First-principles data

Ir(111) with one fcc-bound O atom per four top-layer Ir atoms (2×2 periodicity), Br atom (bonded to H, and to Ir of the surface; donating an H bond to O) of intact adsorbed HBr, 0.98 nm⁻² coverage
functional: PBEsol ΔSCF on r²SCAN+rVV10 geometries
remark: not checked against measurements; at best metastable, as a reacted form is lower
core-level Br 3d5/2 binding-energy shift (relative to Br bonded to H in gaseous HBr, after adding the adsorbate-free surface's work function): -1.43 eV

BaAg2 (space group P6/mmm, no. 191)
functional: r²SCAN + Boltzmann transport with electron-phonon scattering
remark: this method missed its lab check on Hall coefficients for a constant mean free path
ordinary weak-field Hall coefficient at 295 K (negative if electron-like) (field along a): -5.71 ×10⁻¹⁰ m³/C
ordinary weak-field Hall coefficient at 295 K (negative if electron-like) (field along c): -7.23 ×10⁻¹⁰ m³/C
ordinary weak-field Hall coefficient at 295 K (negative if electron-like) (averaged over directions): -6.22 ×10⁻¹⁰ m³/C
phonon-limited Hall mobility at 295 K (from the means over directions): 45 cm²/(V s)

Al self-interstitial diffusion along the Σ5(310)[001] symmetric tilt grain boundary of CsCl-type RuAl
functional: r2SCAN
remark: not checked against measurements; may depend on the cell's width; the defect's lowest form includes an antisite, and might come apart; a path might leave an antisite behind
migration barrier in the easiest direction minus the bulk's: 1.17 eV
migration barrier in the easiest direction minus the bulk's, plus the segregation energy: -2.64 eV

(100) silicon with a 2×1 dimer reconstruction and every dimer atom singly F-terminated, etch step (*Si)CF3 + HF(g) → *SiF + CHF3(g) (HF breaking the last C-Si back bond; once the site has reacted with 2 F2; C in place of the reacting Si atom), simulation cell of 1.18 nm²
functional: HSE06-D3(BJ)//r²SCAN+rVV10 with a ωB97M-V cluster correction
remark: r2SCAN+rVV10 missed its lab check on barriers; may include the relief of strain in an etched pit
reverse barrier (from the adsorbed products): 3.57 eV

Al⁺ + Cl⁻ ion-pair channel in gas-phase electron–AlCl collisions
functional: PBE0-D3(BJ)//ωB97X-D3(BJ)
remark: not checked against measurements
thermochemical threshold energy at 0 K: 7.67 eV

isolated neutral Sc–Te diatomic system, head-on impact, CM-frame energies, lowest electronic state obtained
functional: scalar-relativistic ωB97M-V
remark: not checked against measurements
distance of closest approach (at 1000 eV): 0.609 Å
distance of closest approach (at 3000 eV): 0.4201 Å

second transition state in the aqueous cleavage of the Ge-Ge bond of GeH2(OH)-GeH3 (a cluster model of germanium) by OH⁻, 3 further explicit waters, etchant at 1 mol/L, associative path; at this point: Ge-Ge breaks
functional: ωB97M-V/SMD//B3LYP-D4
Ge-Ge Wiberg bond order (bond to the leaving group): 0.23
intrinsic atomic orbital charge on the central Ge: 1.09 e
intrinsic atomic orbital charge on the leaving Ge: -0.34 e

free-standing (010) slab of polar orthorhombic (Pca21) ZrO2 with 8 cation layers, polar axis ∥ c, uncapped, with in-plane lattice relaxation, areas quoted as cut
functional: r²SCAN+rVV10
remark: not checked against measurements
effective coordination number in cation layer 1 (counted from the surface, mean of both faces): 5.4
effective coordination number in cation layer 2 (counted from the surface, mean of both faces): 6.8
effective coordination number in cation layer 3 (counted from the surface, mean of both faces): 6.8
effective coordination number in cation layer 4 (counted from the surface, mean of both faces): 6.8

clean Mo(110), tricarbonyl(trimethylenemethane)ruthenium adsorbed on a full inhibitor layer of ethanol (bound by EtOH → C2H5O* + ½ H2; 5.9 per nm²), less one molecule per cell,, A = 1.54 nm² per cell
functional: optB88-vdW//r²SCAN+rVV10
remark: not checked against measurements; it binds more strongly between the inhibitors; the reference layer relaxed to a lower form
molecular adsorption energy (negative if bound): -0.34 eV

bare non-crystalline InGaZnO4, surface Zn atom (bonded to 3 O, and to As of the adsorbate; 1.6 Å below the adsorbate-free surface's top heavy atom) beside intact adsorbed AsH3, 0.86 nm⁻² coverage
functional: HSE06 ΔSCF on r²SCAN+rVV10 geometries
remark: its lab check passed, but had no case like this; one small patch, and a learned potential made the glass; its calibration, in a metal, may not carry over
core-level Zn 2p3/2 binding energy (from the vacuum level of the adsorbate-free surface, calibrated to one measured line): 1027.82 eV

gas-phase ligand exchange between SiH2Cl2 and SiH2I2 to form SiHCl2I and SiH3I
functional: ωB97X-D3(BJ)
Si-I distance (new bond in the first product): 2.40 Å
Si-I Mayer bond order (new bond in the first product): 1.21
Hirshfeld charge on the Si in the first product: 0.30 e
Si-H distance (new bond in the second product): 1.48 Å
Si-H Mayer bond order (new bond in the second product): 0.95
Hirshfeld charge on the Si in the second product: 0.28 e

amorphous In-Ga-Zn oxide (In:Ga:Zn = 5:1:3), O atom (bonded to 2 In, 1 Ga and 1 Zn; 3.04 Å from the defect) at an O vacancy holding one H (charge +1; as H on metal; the missing O was bonded to 2 In and 2 Zn; nearest metals Zn at 1.7 Å, In at 2.5 Å, In at 2.7 Å, Zn at 2.8 Å and Ga at 3.1 Å)
functional: r2SCAN
remark: not checked against measurements; a learned potential made the glass; includes a lasting rearrangement of the glass; without the cell's charged background, about 0.2 eV higher per unit of positive charge; with the core hole its sign may differ
initial-state O 1s binding-energy shift (relative to its element's mean in the defect-free film): 0.05 eV
initial-state O 1s binding-energy shift (relative to the same atom without the defect): 0.03 eV

gas-phase ligand exchange Ti(N(CH3)2)4 + Si2H6 → TiH(N(CH3)2)3 + CH3N(CH3)SiH2SiH3
functional: transition-state theory with Eckart tunneling on r²SCAN-D4//ωB97X-D3(BJ)
remark: not checked against measurements
log10 of the rate constant in cm³ molecule⁻¹ s⁻¹ (100 °C, high-pressure limit): -22.1
log10 of the rate constant in cm³ molecule⁻¹ s⁻¹ (200 °C, high-pressure limit): -20.7
log10 of the rate constant in cm³ molecule⁻¹ s⁻¹ (300 °C, high-pressure limit): -19.8
log10 of the rate constant in cm³ molecule⁻¹ s⁻¹ (400 °C, high-pressure limit): -19.1

calcium and molybdenum co-doped ZrO2, monoclinic P21/c polymorph, 3.12% and 3.12% of cation sites respectively, 0 GPa, Zr30CaMoO64 quasirandom supercell, single configuration
functional: r2SCAN
remark: not checked against measurements
shortest edge of the pseudocubic cell: 5.156 Å
middle edge of the pseudocubic cell: 5.227 Å
longest edge of the pseudocubic cell: 5.331 Å

the gas-phase reaction Ge(OMe)4 + HF → GeF(OMe)3 + MeOH
functional: CCSD(T)//PBE0-D3(BJ)
remark: not checked against measurements
reaction enthalpy at 298 K: -19.2 kJ/mol

reaction cyclo[CH2CH2CH2CHCH2CH2CHCH]* → cod* + H* on Si-terminated IrSi(011) (axes b < a < c), cod: 1,5-cyclooctadiene
functional: r²SCAN+rVV10//rev-vdW-DF2
remark: not checked against measurements
reaction energy (each species adsorbed separately): 0.23 eV

dehydrated amorphous SiO2 surface exposing strained silicon atoms and bearing 1.4 free OH groups per square nanometer, C atom (in C4H10O3P; bonded to 2 H and 2 C; C-C 1.52 to 1.53 Å) of reacted BuPO3H2 (split into C4H10O3P (on Si) and H (on O)), 0.69 nm⁻² coverage
functional: r²SCAN+rVV10
remark: one small patch, and a learned potential made the glass; the surface is metastable, as it has a lower form; other products may be lower
bond length C-H: 1.10 Å
height above the adsorbate-free surface's top heavy atom: 2.1 Å

SiMe3Cl adsorbed on a free monolayer of MoS2, with one top S in 16 missing, not dissociated, surface concentration 0.72E14 cm-2
functional: r²SCAN+rVV10
shortest nonbonded distance from adsorbate H to surface S: 2.99 Å
largest change in Si-Cl bond length on adsorption: 0.010 Å

amorphous Si3N4 substrate covered with NH2 at 4.3 per nm² and NH at 4.3 per nm², etch step (*N)2(*NH)Si(NH2) + H2O(g) → (*N)(*NH)Si(NH2)(OH) + *NH (H2O breaking the Si-N back bond (to *N)), initial d(Si-N) = 1.71, 1.71, 1.81, 1.85 Å at the reacting Si, 1.85 Å bond broken, cell area 1.16 nm²
functional: RPBE//r²SCAN+rVV10
remark: r2SCAN+rVV10 missed its lab check on barriers; a higher saddle may lie on the way; its edge-sharing tetrahedra may be unusually reactive; one patch of a glass that a learned potential made; one site of one small amorphous model; the surface is metastable, as it has a lower form
activation barrier (from the adsorbed state): 1.56 eV
transition-state energy (relative to the separated reactants): 1.37 eV
reverse barrier: 2.79 eV

amorphous In-Ga-Zn oxide (In:Ga:Zn = 1:1:4), O atom (bonded to 1 In, 1 Ga and 2 Zn at 1.90 to 2.26 Å), defect-free, quenched sample 2
functional: LAK on r²SCAN geometries
remark: such values missed their lab check; a learned potential made the glass
quadrupole coupling C_Q of ¹⁷O: -3.27 MHz

an isolated pair of neutral B and Y atoms, lowest electronic state found, positive if the Y end is positive
functional: scalar-relativistic r²SCAN
dipole moment (0.125 Å apart): 0.36 D
dipole moment (0.15 Å apart): 0.28 D
dipole moment (0.2 Å apart): 0.26 D
dipole moment (0.25 Å apart): 0.34 D
dipole moment (0.3 Å apart): 0.06 D
dipole moment (0.35 Å apart): -0.24 D

one H atom filling a single Si vacancy 4.4 Å beneath the Co/Si-terminated (100) facet of CoSi, H sits at the side of the vacancy, whose formation is included
functional: RPBE on rescaled rev-vdW-DF2 geometries
remark: the same calculation in rev-vdW-DF2 missed its lab check on pure metals; the clean slab may be magnetic
substitution energy (H taken from gaseous ½ H2, Si returned to solid Si): 2.09 eV

Ag at the coincidence-site interface formed by Cu(111) and wurtzite-type AlN(0001) with Al termination, solute coverage 1 atom per 0.72 nm², 13:9 coincidence cell, 13.9° rotation, AlN strained -2.2% and -2.2%
functional: r2SCAN
remark: not checked against measurements; an idealized interface, with no sites tried inside the AlN; the conductor would break within itself first; includes a transfer of charge that parted faces wouldn't have
free-surface segregation energy from a substitutional site in bulk Cu (negative if bound) (solute on the AlN fracture surface): -0.63 eV

wurtzite GaN (space group P63mc), interstitial O, charge -1, spin 1/2, about Cs symmetry, nucleus: Ga with 1 O at 1.80 Å and 3 N at 1.93 to 1.94 Å, 3.13 Å from the atom with the most spin
functional: PBEsol on HSE06 geometries
remark: this charge is never the stable one; the isotropic part lacks core polarization
isotropic ⁶⁹Ga hyperfine coupling a: -32.5 MHz
axial ⁶⁹Ga hyperfine coupling b (A∥ = a + 2b): -1.47 MHz